We ran DFT-r2SCAN on La2LuAl (Cmcm) and found that its net magnetic moment is 0.00 μB per atom.

We ran DFT-r2SCAN on Ca2Rh5B4 (Fmmm, orthorhombic) and found that its net magnetic moment is 0.00 μB per atom.

We ran DFT-r2SCAN on Mo2CoP3 (P63/mmc, hexagonal) and found that its net magnetic moment is 0.00 μB per atom.

We ran DFT-r2SCAN on CsCo4P3 (P4mm, tetragonal) and found that its net magnetic moment is 0.00 μB per atom.

We ran r²SCAN+rVV10 on Li2B2O5 (P21212) and found that its net magnetic moment is 0.00 μB per atom.

When La2BeN2 (I4/mmm) is calculated with DFT-PBE, the net magnetic moment is 0.00 μB per atom.

When C15 LaRu2 (Fd-3m) is calculated with DFT-r2SCAN (remark: the magnetic order is undecided), the net magnetic moment is 0.10 μB per atom.

When TlCuSe2 (I-42d, tetragonal) is calculated with r²SCAN+rVV10, the net magnetic moment is 0.00 μB per atom.

When La5B2N6 (C2/m, monoclinic) is calculated with r²SCAN+rVV10, the net magnetic moment is 0.00 μB per atom.

We ran r²SCAN+rVV10 on CsClF (I4/mmm, tetragonal) and found that its net magnetic moment is 0.00 μB per atom.

We ran DFT-r2SCAN on Li2CaGeO4 (Pmn21) and found that its net magnetic moment is 0.00 μB per atom.

We ran rev-vdW-DF2 on Li2MgF4 (C2/m, monoclinic) and found that its net magnetic moment is 0.00 μB per atom.

We ran DFT-r2SCAN on YMg2SbO6 (R3) and found that its net magnetic moment is 0.00 μB per atom.

When ZrTi3Sn2C2 (P3m1) is calculated with DFT-r2SCAN, the net magnetic moment is 0.00 μB per atom.

We ran r²SCAN+rVV10 on TlSbCl6 (R-3, rhombohedral) and found that its net magnetic moment is 0.00 μB per atom.

When Ti4CN3 (Pm-3m, cubic) is calculated with DFT-r2SCAN, the net magnetic moment is 0.00 μB per atom.

When ReTc3 (P-6m2, hexagonal) is calculated with DFT-r2SCAN, the net magnetic moment is 0.00 μB per atom.

When RbBi2F7 (C2/m) is calculated with DFT-r2SCAN, the net magnetic moment is 0.00 μB per atom.

We ran r²SCAN+rVV10 on Cs2TlBiF6 (I4/m, tetragonal) and found that its net magnetic moment is 0.00 μB per atom.

When Ti2SeS2 (C2/m) is calculated with DFT-r2SCAN (remark: the magnetic order is undecided), the net magnetic moment is 0.00 μB per atom.

We ran r²SCAN+rVV10 on Gd2SnS4 (I-42d) and found that its net magnetic moment is 0.00 μB per atom.

When Th2MoC2 (P21/m, monoclinic) is calculated with DFT-r2SCAN, the net magnetic moment is 0.00 μB per atom.

When La2NBrCl2 (C2/c, monoclinic) is calculated with DFT-r2SCAN, the net magnetic moment is 0.00 μB per atom.

We ran r²SCAN+rVV10 on RbGe3TaO9 (P-6c2, hexagonal) and found that its net magnetic moment is 0.00 μB per atom.

When olivine-type Na2BeF4 is calculated with r²SCAN+rVV10, the net magnetic moment is 0.00 μB per atom.

We ran DFT-HSE06 on Li3(CN2)(OCN) (R3m, rhombohedral) and found that its net magnetic moment is 0.00 μB per atom.

When YAu2Cl7 (P1, triclinic) is calculated with r²SCAN+D4, the net magnetic moment is 0.00 μB per atom.

When KYO2 (P63/mmc, hexagonal) is calculated with DFT-HSE06, the net magnetic moment is 0.00 μB per atom.

We ran DFT-r2SCAN on Y3AlC (Pm-3m, cubic) and found that its net magnetic moment is 0.00 μB per atom.

When ScH (P42/mmc) is calculated with DFT-r2SCAN (remark: the magnetic order is undecided), the net magnetic moment is 0.07 μB per atom.

When Na2NiIrH6 (Fm-3m) is calculated with DFT-r2SCAN (remark: the magnetic order is undecided), the net magnetic moment is 0.00 μB per atom.

When Cd2InAlS4 (I-42m, tetragonal) is calculated with DFT-HSE06, the net magnetic moment is 0.00 μB per atom.